Computed values

## tetragonal Be2CuGaS4 (space group No. 121)
DFT (r2SCAN) results
harmonic mean of the directional hole effective masses: 0.655 m_0

## MgZrRuAu (space group P4mm)
PET-OMat-S (machine-learned potential) results
E_f: -0.48 eV per atom

## CdHg4S3Te2 (space group Cm)
hybrid DFT (HSE06) results
remark: doubtful: the gap is so narrow that the bands may be inverted
CBM effective mass: 0.03 m_0

## monoclinic CdMgZn3STe4 (space group No. 8)
DFT-PBEsol results
CBM effective mass: 0.11 m_0

## Ga4AlP2Bi3 (space group Cm)
TPSS results
remark: doubtful: it includes the strain energy of another functional's geometry
E_f: -0.08 eV per atom

## SrCuAgGeS3Se (space group P1)
HISS results
remark: doubtful: this method may have relaxed the cell to another structure than the given one
harmonic mean of the directional hole effective masses: 0.684 m_0

## YNi4Ge (space group Cmmm)
RPA@r²SCAN results
E_f: -0.48 eV per atom

## orthorhombic ZnTiO3 (zinc metatitanate) (space group No. 36)
DFT (r2SCAN) results
a-axis length: 3.020 Å
b: 13.71 Å
unit-cell edge length c: 5.093 Å
D_calc: 5.080 g/cc
⟨dNN⟩: 1.890 Å
d_min(O–first shell): 1.841 Å
experiment: ZnTiO3 (R-3): density = 5.12 g/cm³ (298 K)

## Rb2VF4 (space group I4/mmm), +0.5% biaxial strain in the (001) plane
LC-ωPBE results
volume: 17.7 Å^3/atom

## BaPdP2 (space group Cmcm)
PET-MAD-S 1.6 (machine-learned potential) results
remark: without LO-TO splitting
highest optical phonon frequency at Γ: 274 cm-1

## Sc3VO4Br4 (space group Fmm2)
HISS results
max. atomic spin moment ms: 1.678 μ_B

## triclinic Zn2SiGePAs3 (space group No. 1)
MS0 results
calculated minimum direct energy gap: 1.443 eV

## orthorhombic Ca2GeAl (space group No. 63)
WC results
electronic DOS in a window of about ±0.2 eV centered on the Fermi energy: 0.519 states/eV per atom

## tetragonal Ca2SiTe4 (space group No. 121)
PET-MAD-S 1.6+D3(BJ) (machine-learned potential) results
volume: 39.8 Å^3/atom

## CaCdH2O2F2 (space group Pm)
r²SCAN+D3(BJ) results
average high-frequency dielectric constant: 2.582
long-wavelength index of refraction (isotropic average): 1.607

## BaRh2Sn (space group R-3m), +0.75% uniaxial strain along [0001]
DFT-PBEsol results
electronic DOS in a window of about ±0.2 eV centered on the Fermi energy: 0.707 states/eV per atom
average Fermi velocity: 4.345 10⁵ m/s
elastic strain energy: 0.335 meV/atom
σ (uniaxial, tension positive): 0.601 GPa